Computed values

Q: What does r2SCAN meta-GGA give for a-(ZnO)0.6(Ga2O3)0.176(SiO2)0.224 (remark: a learned potential made the glass)?
A: The total dielectric constant (electronic + ionic) is 10.315.

Q: What does r2SCAN+rVV10 give for a-Ge22Sb13Se21S44 (at.%) (remark: a learned potential made the glass; this method failed its lab check; its conductivities tend to be low)?
A: The Allen–Feldman κ at 600 K is 0.172 W m⁻¹ K⁻¹.